Simulation summary

Phosphorus incorporated on the arsenic sublattice in Cu$_5$SnAs [P4/mmm, tetragonal] (substitution level 1/4) was studied in r2SCAN+SOC, where its density of states within about 0.4 eV of the Fermi level equals 0.259 states/eV per atom. Silver incorporated on the palladium sublattice (site 1 of 2) in Sr$_8$Pd$_5$Au [I$\bar{4}$, tetragonal] (20% Ag doping) was studied in r2SCAN, where its density of states within about 0.4 eV of the Fermi level equals 0.481 states/eV per atom. Within HSE06, tantalum incorporated on the rhodium sublattice in NbRh$_3$ [Pm$\bar{3}$m, cubic] (3.7% Ta doping) (remark: doubtful: the cell isn't fully relaxed) is found to have a density of states within about 0.4 eV of the Fermi level of 0.444 states/eV per atom. A neutral bismuth vacancy in Ba$_5$BiAs$_2$ [I4/mcm, tetragonal] (32-atom host supercell) was studied in SCAN (remark: doubtful: the average over energy may be far from the value at the Fermi level itself, and can even change the other way), where its density of states within about 0.4 eV of the Fermi level equals 0.554 states/eV per atom.